* NO<sub>3</sub>Sr<sub>2</sub>Ta in Immm, at p = 4 GPa: DFT (PBEsol) (remark: doubtful) electron effective mass m* 0.23 mₑ
* ZrTiCu in Cmmm: hybrid DFT (HSE06) frequency of the lowest Γ-point optical mode (negative values denote imaginary frequencies) 79.93 cm^-1
* PbMoF6 in P312, +3% uniaxial strain along [0001]: DFT (r2SCAN) magnetization M 0.25 Bohr magnetons per atom
* AgPt7 in R-3m, at 2.5 GPa: DFT (r2SCAN) N(E) within ~0.2 eV of E<sub>F</sub> 1.470 states/eV per atom
* C<sub>3</sub>Ga<sub>2</sub>Mn<sub>5</sub> in R-3m: MACE-MPA-0 (machine-learned potential) C44 74.30 GPa, ν<sub>H</sub> 0.224, aggregate compressional wave velocity V<sub>P</sub> 5.634 km s⁻¹, S-wave velocity of the polycrystalline material 3.359 km s⁻¹, θ<sub>D</sub> from the mean sound velocity 507.6 K
* TiAl3-type Pt<sub>3</sub>V: hybrid DFT (HSE06) C13 170.4 GPa, C33 326.6 GPa, C44 132.2 GPa, largest atomic spin magnetic moment 1.910 Bohr magnetons, ν<sub>H</sub> 0.286, aggregate compressional wave velocity V<sub>P</sub> 4.580 km s⁻¹ [experiment: Pt3V (phase not stated): ordered moment 1 μB (for V, 1.7 K, atomically ordered)]
* AlAuNd in P-62m, at the lattice parameters of NdCuAl: DFT (PBEsol) calculated band gap E<sub>g</sub> 0.00 eV
* LaGe4C4 in P-6m2: HSEsol calculated band gap E<sub>g</sub> 0.00 eV
* NiP<sub>2</sub>U in P4/nmm, (001) biaxial strain, ε = +0.5%: PBEsol+SOC magnetization M 0.21 Bohr magnetons per atom
* Cr<sub>8</sub>Ir in I4/mmm, [001] axis strained uniaxially by -3%: PET-OMat-S (machine-learned potential) cell volume per atom 11.8 Å3/atom
* Na<sub>2</sub>O<sub>4</sub>ScTi in P2/m, (001) biaxial strain, ε = +0.8%: TASK magnetization M 0.12 Bohr magnetons per atom
* InPSTe2 in Imm2: MACE-MPA-0 (machine-learned potential) cell volume per atom 28.1 Å3/atom
* Au<sub>4</sub>In<sub>3</sub>Sb<sub>3</sub> in P3m1, (0001) biaxial strain, ε = -2%: DFT (r2SCAN) strain component in the direction normal to (0001) 2.487 %
* InGa3As2Sb2 in Pmm2: N12 formation energy from the elements -0.16 eV/atom
* Al<sub>3</sub>Cu<sub>4</sub> in C2/m: DFT (r2SCAN) shortest Cu–X distance (X any atom) 2.502 Å
* CuO<sub>2</sub>Tl in P6<sub>3</sub>/mmc, (0001) biaxial strain, ε = +1.5%: DFT (PBEsol) (remark: doubtful: the average over energy may be far from the value at the Fermi level itself, and can even change the other way) N(E) within ~0.2 eV of E<sub>F</sub> 0.685 states/eV per atom
* Fe<sub>6</sub>In<sub>2</sub>Pb<sub>3</sub>Sn in Imm2, at p = 6 GPa: SevenNet-0 (machine-learned potential) (remark: not the ground state) cell volume per atom 18.2 Å3/atom
* Al<sub>6</sub>Co<sub>5</sub>Pd in Cmmm: PBEsol+DMFT largest long-lived d-shell local moment in the paramagnetic state 0.283 Bohr magnetons, max. d-shell μ<sub>inst</sub> 1.348 Bohr magnetons, QP mass enhancement 1.535
* zircon-type O<sub>4</sub>VY: DFT (PBEsol) calculated lowest direct bandgap 2.886 eV [experiment: optical gap 4.0 eV (approximate absorption edge)]
* Zr3Ru2Pt in P4/mmm, +1% biaxial strain in the (001) plane: DFT-LDA N(E) within ~0.2 eV of E<sub>F</sub> 0.728 states/eV per atom
* Br<sub>2</sub>H<sub>2</sub>Si in C2/c, at p = 6 GPa: HSE06+D3 cell volume per atom 16.3 Å3/atom
* PtBiSn6 in R-3: DFT (PBEsol) frequency of the lowest Γ-point optical mode (negative values denote imaginary frequencies) 18.32 cm^-1
* ScRuCuSn in F-43m: hybrid DFT (HSE06) N(E) within ~0.2 eV of E<sub>F</sub> 0.516 states/eV per atom, average v<sub>F</sub> 5.821 10⁵ m/s
* Br<sub>3</sub>Np in P6<sub>3</sub>/m, +2.4% biaxial strain parallel to (0001), zero out-of-plane strain: HSE03 largest atomic spin magnetic moment 3.972 Bohr magnetons, strain-induced change in total energy 5.519 meV atom⁻¹, avg. in-plane stress (+ = tension) 1.194 GPa
* C<sub>18</sub>H<sub>12</sub>As<sub>4</sub> in P-1: RS-DDH (remark: doubtful: the cells may differ in a second way, such as a distortion that only some of them made, so their differences needn't come from the stated change) calculated band gap E<sub>g</sub> 2.22 eV
* Mn<sub>2</sub>PbS<sub>6</sub> in P-31m: DFT (r2SCAN) (remark: not the ground state) formation energy from the elements -0.50 eV/atom
* NO<sub>2</sub>SrTa in Pmc2<sub>1</sub>, [010] axis strained uniaxially by +2%: DFT (PBEsol) strong-absorption edge at α = 10 × 10⁴ cm⁻¹ 2.644 eV, 589 nm reflectivity 22.82 %, real refractive index (589 nm) 2.796, optical extinction coefficient at a wavelength of 589 nm 0.285, real refractive index (193 nm) 1.696
* B<sub>16</sub>Ca<sub>3</sub>Mg in Pm: DFT (PBEsol) N(E) within ~0.4 eV of E<sub>F</sub> 0.028 states/eV per atom
* F<sub>6</sub>HgTc in C2/m: DFT-LDA (remark: doubtful: it includes the strain energy of another functional's geometry) formation energy from the elements -1.98 eV/atom
* Cu<sub>4</sub>SnTe<sub>6</sub>Zr in Cm: MACE-MPA-0 (machine-learned potential) G<sub>Hill</sub> 8.39 GPa, Young's modulus (Voigt–Reuss–Hill average) 23.59 GPa, ν<sub>H</sub> 0.406, aggregate compressional wave velocity V<sub>P</sub> 3.026 km s⁻¹, S-wave velocity of the polycrystalline material 1.206 km s⁻¹, θ<sub>D</sub> from the mean sound velocity 131.7 K
* Rh<sub>2</sub>Ta in Cmcm: PET-OMat-S (machine-learned potential) cell volume per atom 15.3 Å3/atom
* Na2H4GaO4Cl in P4/nmm: GW (G₀W₀@r²SCAN) calculated lowest direct bandgap 7.332 eV